First-principles data

Task: estimate the PBEsol+SOC result for monoclinic TaTi2S2Se4 (Cm) (in the unit cell of TaSn2S2Se4).
Answer: magnetization M 0.11 μB per atom

Q: What does HSE06 give for monoclinic strontium manganese chloride (SrMnCl4) (P2/m)?
A: The magnetization M is 0.83 μB per atom.

Task: estimate the PBEsol result for Ni4Ag5Cu (P4/mmm).
Answer: magnetization M 0.09 μB per atom

Task: estimate the HSE06 result for hexagonal Ca-Mg-Pr compound CaMg6Pr (P-6m2).
Answer: magnetization M 0.38 μB per atom

Q: What does PBEsol give for CrTlF6 (R-3)?
A: The magnetization M is 0.12 μB per atom.

Task: estimate the PBEsol+SOC result for Mn2FeIr2CoGa2 (P-4m2).
Answer: magnetization M 0.89 μB per atom

Q: What does LDA give for tetragonal Co-Pd-Zn compound CoPd2Zn (P4mm) (+0.75% (001) biaxial strain)?
A: The magnetization M is 0.42 μB per atom.

Q: What does r2SCAN give for orthorhombic barium vanadium manganese phosphide (BaVMnP2) (F222) (remark: not the ground state; doubtful: the cell isn't fully relaxed)?
A: The magnetization M is 0.40 μB per atom.